DFT results

Q: What does r2SCAN give for Bi$_{14}$WO$_{24}$ in P1, No. 1?
A: The density-of-states mass of conduction electrons is 1.6 m_0, the effective density of states in the conduction band at room temperature is 4.9e+19 cm⁻³, the ΔE to next CB is 0.20 eV, the hole effective mass m$_p$* is 5.9 m_0, the hole DOS effective mass is 6.5 m_0 and the effective density of states in the valence band at room temperature is 4.2e+20 cm⁻³.

Task: estimate the r2SCAN+rVV10 result for Sc$_3$TeCl$_7$ in P3m1, No. 156.
Answer: density-of-states mass of conduction electrons 7.6 m_0, effective density of states in the conduction band at room temperature 5.2e+20 cm⁻³, ΔE to next CB 0.00 eV, hole effective mass m$_p$* 3.1 m_0, hole DOS effective mass 4.7 m_0 and effective density of states in the valence band at room temperature 2.6e+20 cm⁻³

Task: estimate the r2SCAN+rVV10 result for Na$_2$Ca$_3$Br$_8$ in C2/m, No. 12.
Answer: density-of-states mass of conduction electrons 0.39 m_0, effective density of states in the conduction band at room temperature 6.2e+18 cm⁻³, ΔE to next CB 0.09 eV, hole effective mass m$_p$* 3.3 m_0, hole DOS effective mass 4.6 m_0 and effective density of states in the valence band at room temperature 2.5e+20 cm⁻³

Q: What does r2SCAN+rVV10 give for KGdSiS4 in P21?
A: The density-of-states mass of conduction electrons is 32 m_0, the effective density of states in the conduction band at room temperature is 4.6e+21 cm⁻³, the energy offset of the next same-spin conduction band is 0.01 eV, the hole effective mass m$_p$* is 1.3 m_0, the hole DOS effective mass is 4.2 m_0 and the effective density of states in the valence band at room temperature is 2.2e+20 cm⁻³.

Task: estimate the r2SCAN result for potassium dinitramide in P2$_1$/c, No. 14.
Answer: density-of-states mass of conduction electrons 18 m_0, effective density of states in the conduction band at room temperature 1.9e+21 cm⁻³, ΔE to next CB 0.00 eV, hole effective mass m$_p$* 20 m_0, hole DOS effective mass 19 m_0 and effective density of states in the valence band at room temperature 2e+21 cm⁻³

Task: estimate the r2SCAN+rVV10 result for Ag$_2$CuBr$_3$ in P3m1, No. 156.
Answer: density-of-states mass of conduction electrons 0.21 m_0, effective density of states in the conduction band at room temperature 2.4e+18 cm⁻³, ΔE to next CB 1.93 eV, hole effective mass m$_p$* 1.9 m_0, hole DOS effective mass 3.8 m_0 and effective density of states in the valence band at room temperature 1.9e+20 cm⁻³

Task: estimate the r2SCAN result for Li3Y2NpSe6 in C2/m.
Answer: density-of-states mass of conduction electrons 0.70 m_0, effective density of states in the conduction band at room temperature 1.5e+19 cm⁻³, energy offset of the next same-spin conduction band 0.44 eV, ΔE from CBM to opposite-spin CBM 0.20 eV, hole effective mass m$_p$* 1.6 m_0 and hole DOS effective mass 2.3 m_0

Q: What does r2SCAN give for Cs$_2$ZrAs$_2$O$_6$ in P$\bar{3}$m1, No. 164?
A: The density-of-states mass of conduction electrons is 1.4 m_0, the effective density of states in the conduction band at room temperature is 4e+19 cm⁻³, the ΔE to next CB is 0.49 eV, the hole effective mass m$_p$* is 2.1 m_0, the hole DOS effective mass is 6.4 m_0 and the effective density of states in the valence band at room temperature is 4.1e+20 cm⁻³.

Task: estimate the r2SCAN result for CsV$_2$AsO$_8$ in P$\bar{3}$, No. 147.
Answer: density-of-states mass of conduction electrons 6.6 m_0, effective density of states in the conduction band at room temperature 4.2e+20 cm⁻³, ΔE to next CB 0.58 eV, hole effective mass m$_p$* 13 m_0, hole DOS effective mass 25 m_0 and effective density of states in the valence band at room temperature 3.2e+21 cm⁻³

Q: What does r2SCAN+U give for Ag$_5$Ni$_2$F$_{12}$ in C2/m, No. 12?
A: The density-of-states mass of conduction electrons is 6.0 m_0, the effective density of states in the conduction band at room temperature is 3.7e+20 cm⁻³, the energy offset of the next same-spin conduction band is 0.01 eV, the ΔE from CBM to opposite-spin CBM is 0.04 eV, the hole effective mass m$_p$* is 14 m_0 and the hole DOS effective mass is 16 m_0.

Q: What does r2SCAN+rVV10 give for Na3Pr2TbTe6 in C2/m?
A: The density-of-states mass of conduction electrons is 1.2 m_0, the effective density of states in the conduction band at room temperature is 3.2e+19 cm⁻³, the ΔE to next CB is 0.27 eV, the hole effective mass m$_p$* is 0.63 m_0, the hole DOS effective mass is 1.2 m_0 and the effective density of states in the valence band at room temperature is 3.1e+19 cm⁻³.

Task: estimate the r2SCAN+rVV10 result for C$_{12}$H$_{18}$ClIrO in P$\bar{1}$, No. 2.
Answer: density-of-states mass of conduction electrons 5.9 m_0, effective density of states in the conduction band at room temperature 3.6e+20 cm⁻³, ΔE to next CB 0.01 eV, hole effective mass m$_p$* 12 m_0, hole DOS effective mass 10 m_0 and effective density of states in the valence band at room temperature 8.2e+20 cm⁻³

Q: What does r2SCAN+rVV10 give for RbIrHCl$_6$ in Pm, No. 6?
A: The density-of-states mass of conduction electrons is 4.5 m_0, the effective density of states in the conduction band at room temperature is 2.4e+20 cm⁻³, the energy offset of the next same-spin conduction band is 2.06 eV, the hole effective mass m$_p$* is 3.1 m_0, the hole DOS effective mass is 3.9 m_0 and the effective density of states in the valence band at room temperature is 1.9e+20 cm⁻³.

Q: What does r2SCAN+rVV10 give for K$_2$AgU$_2$Se$_6$ in C2/m, No. 12?
A: The density-of-states mass of conduction electrons is 2.9 m_0, the effective density of states in the conduction band at room temperature is 1.2e+20 cm⁻³, the energy offset of the next same-spin conduction band is 0.02 eV, the ΔE from CBM to opposite-spin CBM is 1.06 eV, the hole effective mass m$_p$* is 1.5 m_0 and the hole DOS effective mass is 1.9 m_0.

Task: estimate the r2SCAN+rVV10 result for C$_{10}$H$_{19}$NO in P2$_1$, No. 4.
Answer: density-of-states mass of conduction electrons 2.6 m_0, effective density of states in the conduction band at room temperature 1e+20 cm⁻³, ΔE to next CB 0.07 eV, hole effective mass m$_p$* 18 m_0, hole DOS effective mass 11 m_0 and effective density of states in the valence band at room temperature 9.5e+20 cm⁻³

Q: What does r2SCAN+rVV10 give for C$_{10}$H$_7$F$_3$N$_2$O$_2$ in P2$_1$, No. 4?
A: The density-of-states mass of conduction electrons is 16 m_0, the effective density of states in the conduction band at room temperature is 1.6e+21 cm⁻³, the ΔE to next CB is 0.00 eV, the hole effective mass m$_p$* is 4.8 m_0, the hole DOS effective mass is 5.5 m_0 and the effective density of states in the valence band at room temperature is 3.2e+20 cm⁻³.